First-principles data

Crystal  Space group  Case  Method  Remark  Result
Si  Fd-3m  ordered alloy with boron at a site fraction x = 1/8 on the silicon sublattice, electrically neutral P-43m cell of Si₇B, shear loading along [11-2] on (111), fully relaxed apart from the imposed shear  DFT-r2SCAN  -  E_strain at shear strain γ = 1.4% 0.4 meV atom⁻¹; E_strain at shear strain γ = 3.5% 2.7 meV atom⁻¹; E_strain at shear strain γ = 7% 11.1 meV atom⁻¹; E_strain at shear strain γ = 10.5% 25.7 meV atom⁻¹; E_strain at shear strain γ = 14% 46.9 meV atom⁻¹; E_strain at shear strain γ = 17.5% 74.2 meV atom⁻¹
hexagonal AlN  P6₃mc  WZ, (10-10)[0001] shear loading, other σ_ij = 0  DFT-r2SCAN  past the first instability in r2SCAN  E_strain at shear strain γ = 28% 291.0 meV atom⁻¹; E_strain at shear strain γ = 31.5% 354.8 meV atom⁻¹; E_strain at shear strain γ = 32.4% 370.5 meV atom⁻¹; E_strain at shear strain γ = 33.2% 383.1 meV atom⁻¹